Simulation summary

AgMg<sub>2</sub>GaSe<sub>4</sub> (Pmn2<sub>1</sub>) (+1.2% (010) biaxial strain) was studied in r2SCAN+D4, where its calculated lowest direct bandgap equals 1.999 eV.